Compound & System & Functional & Remark & Result \\
\hline
fluorinated α-Al2O3(0001), with 15.3 bridging F per nm² & band of the symmetric Al-F stretch of F bonded to two Al (mixed with the skeletal bend at Al bonded to three F and three O; one mode per cell), cell covering 1.4 square nanometres & rev-vdW-DF2 & not checked against measurements; less sure, as it couples to atoms that were held & infrared band strength per cell for out-of-plane polarisation 680 km/mol \\
clean TiN(100) slab & Cl atom (bonded to Ti of the surface; one of 2 alike) of intact adsorbed SOCl2, surface coverage 0.86 nm⁻² & r2SCAN on r2SCAN+rVV10 geometries & partly dissociated, with a bond stretched by over 18%; at best metastable, as a reacted form is lower & ground-state Bader charge of Cl -0.56 e; final-state partial charge on Cl from Bader analysis, including the charge of the core hole -0.01 e; ΔN$_{Bader}$ of the adsorbate (core-hole state minus ground state, overestimates charge transfer) 0.65 \\